{"compound": "slab of Ge(111) whose top-layer atoms are each capped with one H", "system": "etch step (*Ge)SiF3 + HF(g) → *GeH + SiF4(g) (HF breaking the last Si-Ge back bond), cell area 1.25 nm²", "method": "r²SCAN+rVV10", "length of the new Ge-H bond in the product [Å]": 1.54}